Computed values

crystal & space group & case & functional & isotropic ¹⁴N hfcc [MHz] & axial part b of the ¹⁴N hyperfine interaction (A∥ = a$_{iso}$ + 2b) [MHz] & ¹⁴N nuclear quadrupole coupling constant [MHz] & Voronoi spin population of the atom [electrons] \\
\hline
wurtzite AlN & P63mc & Hf on Al's site next to Ti on Al's site, charge 0, spin 1, about C1 symmetry, nucleus: N with 3 Al at 1.88 to 1.90 Å and 1 Hf at 2.09 Å, 4.8 Å from the atom with the most spin & DD-PBE0 on HSE06 geometries & 3.07 & 0.60 & -0.83 & 0.027 \\